Calculated properties

Task: estimate the BEEF-vdW on rescaled rev-vdW-DF2 geometries result for a single F dopant replacing a host atom 4.7 Å under the Al(111) surface (fluorine relaxes away from the ideal site) (remark: the same calculation in rev-vdW-DF2 missed its lab check on pure metals).
Answer: F_Al defect formation energy with chemical potentials fixed by gas-phase HF minus ½ H2 for F and the elemental solid for Al 0.36 eV

Q: What does HSE give for an As atom occupying a N lattice site paired with a N vacancy (As_N–V_N) in c-BN (ground-state configuration along the migration path) (remark: not checked against measurements)?
A: The lowest principal value of the elastic dipole tensor for q = +1, EF = E_VBM (positive = expansive) is 12.5 eV, the median eigenvalue of Pij for q = +1 and EF = Ev (positive = lattice expansion) is 36.1 eV and the most positive principal value of the elastic dipole tensor for charge state +1, Fermi level pinned at the VBM (positive for an expansive defect) is 38.5 eV.

Task: estimate the PBEsol ΔSCF on r2SCAN+rVV10 geometries result for a surface Ru atom (bonded to 9 Ru, and to O of the adsorbate; level with the adsorbate-free surface's top heavy atom) beside intact adsorbed iPrOH on bare Ru(0001) slab (areal coverage of 0.99 per square nanometer).
Answer: Ru 3d5/2 core-level binding energy relative to EF (calibrated against one experimental peak) 279.86 eV and ΔBE(Ru 3d5/2) vs. the substrate peak -0.14 eV

Task: estimate the PBE0-D3(BJ)//ωB97X-D3(BJ) result for the gas-phase dissociation LaH(OMe)2 → LaH(OMe) + OCH3 (remark: not checked against measurements).
Answer: 0 K bond dissociation energy 4.55 eV

Q: What does r2SCAN+rVV10 give for one HF molecule in Si27C18O45H54 supercell representing low-k OSG (SiCOH) with 2 terminal methyls per 3 Si (most favorable site in one cell, center to nearest glass atom 2.59 Å before insertion, shortest contact after insertion 1.72 Å for H–O) (remark: not checked against measurements; the glass is a bond-switching model)?
A: The E_sol (vs. free gas, < 0 if bound) is -0.57 eV and the zero-point vibrational energy (ZPVE) correction to the solution energy is 0.07 eV.

Task: estimate the HISS result for Co in an interstitial position (Co_i) in GaN (total magnetic moment 3 μB for q = +2 and 2 μB for q = +1) (remark: such values missed their lab check).
Answer: relaxation energy in charge state +2, from the equilibrium geometry of charge state +1 0.66 eV, Huang–Rhys factor on the q = +2 potential energy surface, starting from the q = +1 structure 13, effective mode energy in charge state +2, one-dimensional +2/+1 configuration coordinate 46 meV, relaxation energy in charge state +1, from the equilibrium geometry of charge state +2 0.67 eV, Huang–Rhys factor on the q = +1 potential energy surface, starting from the q = +2 structure 13 and effective mode energy in charge state +1, one-dimensional +2/+1 configuration coordinate 46 meV

Task: estimate the ωB97X-D3(BJ) result for gaseous Sb(CF3)3 (name: tris(trifluoromethyl)antimony).
Answer: distance from central Sb to ligand C 2.199 angstrom and angle C-Sb-C 93 deg

Q: What does B2GP-PLYP-D3(BJ)//ωB97X-D3(BJ) give for the dissociative (e,2e) ionization of gas-phase As(OH) to OH⁺ and neutral As (remark: not checked against measurements)?
A: The thermodynamic threshold energy at 0 K is 16.13 eV.

Task: estimate the DD-PBE0 on HSE06 geometries result for a Ga vacancy (V_Ga) in GaP (charge 0, spin 3/2, about Td symmetry, nucleus: P with 4 Ga at 2.36 to 2.38 Å, 3.9 Å from the atom with the most spin, mean of 12 alike).
Answer: local spin population from Voronoi analysis 0.042 electrons

Q: What does LAK give for LaPd2Ga3 (P6/mmm) (r2SCAN structure)?
A: The ballistic conductance per unit area across the (0001) plane is 0.408 ×10¹⁵ S/m², the ballistic conductance per unit area across the (10-10) plane is 0.623 ×10¹⁵ S/m², the ballistic conductance per unit area across the (11-20) plane is 0.643 ×10¹⁵ S/m² and the ballistic conductance per unit area across the (10-11) plane is 0.584 ×10¹⁵ S/m².

Q: What does HSE give for an In atom occupying a Li lattice site (In_Li) in ferroelectric LiNbO3 (remark: the host's gap is unsure)?
A: The (+2/+1) thermodynamic transition level above the valence band edge is 4.53 eV and the (+2/+1) thermodynamic transition level below the conduction band edge is 0.70 eV.

Q: What does RPBE on r2SCAN+rVV10 geometries give for single In atom on free-standing monolayer 1H-WSe2 with a V_WSe6 vacancy complex (one W and its six Se neighbours missing) (remark: the same calculation in r2SCAN+rVV10 missed its lab check; the empty opening is metastable)?
A: The −ΔE_ads at the most stable site, relative to the free atom is 4.82 eV and the lowest-energy-site energy with respect to an adatom on the pristine monolayer is -4.72 eV.

Task: estimate the r2SCAN + T-matrix and Boltzmann transport result for Ti in an interstitial position (Ti_i) in zinc-blende SiC (1×10²⁰ cm⁻³ of defects in the +4 charge state, neglecting phonon-carrier scattering) (remark: this method missed its lab check on dopants that give free carriers; the defect's scattering is probably a little low; may not be converged in the phonon mesh).
Answer: lattice thermal conductivity reduction at 300 K 55 % and Δ(1/κ) at 300 K 2.4 m K/kW

Task: estimate the transition-state theory on ωB97M-V//r2SCAN+rVV10 result for the reaction O-SiH3* + H2O2 → O-SiH2(OH)* + H2O (oxidant's insertion; following O-H* + SiH3(NiPr2) → O-SiH3* + HNiPr2; the grafted Si is bonded to one O of the surface) on hydroxylated α-cristobalite SiO2(101) with 4.9 single silanols per nm² (lateral cell area of 1.63 nm²) (remark: not checked against measurements).
Answer: log10 of the rate coefficient in s⁻¹ for the barrier crossing out of an intermediate at 300 °C -1.6 and log10 of the rate coefficient in s⁻¹ for the barrier crossing out of an intermediate at 400 °C 0.3

Task: estimate the scalar-relativistic r2SCAN result for an isolated pair of neutral N and Pt atoms (lowest electronic state found).
Answer: HOMO energy at 1.1 Å -3.77 eV, HOMO energy at 1.2 Å -4.11 eV, HOMO energy at 1.3 Å -4.54 eV, HOMO energy at 1.4 Å -5.00 eV and HOMO energy at 1.5 Å -5.43 eV

Q: What does r2SCAN+rVV10 give for one CH4 molecule in amorphous carbon-doped silicon oxide (SiCOH) with a methyl/Si molar ratio of one third (represented by Si30C10O55H30) (at the transition state in the bottleneck of one cell, centered 1.27 Å from the nearest atom of the unperturbed glass, shortest contact H···H 2.01 Å) (remark: the glass is a bond-switching model)?
A: The 13th highest guest harmonic frequency in the frozen-host approximation is 180 cm⁻¹ and the 14th highest guest harmonic frequency in the frozen-host approximation is 130 cm⁻¹.